BaNiSn3 [I4mm, tetragonal]
functional: DFT-r2SCAN
formation energy: -0.49 eV/atom

Br5LiNa2Tl2 [C2/m, monoclinic]
functional: DFT-PBEsol
formation energy: -1.32 eV/atom

N2TaW [Cmc2_1, orthorhombic]
functional: r2SCAN+SOC
formation energy: -0.74 eV/atom

NiW2 [I4/mcm, tetragonal]
functional: DFT-PBEsol
formation energy: 0.06 eV/atom

Ac2YTl3Te6 [C2/m]
functional: DFT-PBEsol
formation energy: -1.05 eV/atom

Ba4GeSiTe8 [Pm, monoclinic]
functional: DFT-HSE06
formation energy: -1.23 eV/atom

Hg2Mg4S3Te3 [P1, triclinic]
functional: DFT (LDA)
remark: doubtful: it includes the strain energy of another functional's geometry
formation energy: -0.79 eV/atom

Cd3HgSTe3 [Pm, monoclinic]
functional: DFT (LDA)
remark: doubtful: it includes the strain energy of another functional's geometry
formation energy: -0.33 eV/atom